Simulation summary

HgZn4SeTe4 (Cm), at 1.5 GPa by HSE06 hybrid DFT → calculated band gap 1.44 eV
Ba2TlNbO6 (C2/m) by mTASK (remark: doubtful) → hole effective mass (harmonic mean over directions) 0.640 m_e
CaPdPO6 (P312), -3.6% biaxial strain in the (0001) plane, other dimensions held by HSE06 hybrid DFT → calculated band gap 0.00 eV
Mg3STe2 (Imm2) by PET-OMAD-S (machine-learned potential) → compression modulus 40 GPa